Calculated properties

According to r²SCAN+rVV10, the band of the wag of CH2 bonded to C and N (mixed with the umbrella of CH3 bonded to C; 3 modes per cell) at the reacting site after the step Si-H* + Hf(NEtMe)4 → Si-Hf(NEtMe)3* + HNEtMe on dimerized Si(100) slab (2×1 reconstruction, one terminal H per dimer atom) (computational cell 1.2 nm² in area) (remark: the product may have lower forms) has a lowest harmonic frequency in the band of 1358 1/cm and an ω_harm (highest mode of the band) of 1371 1/cm.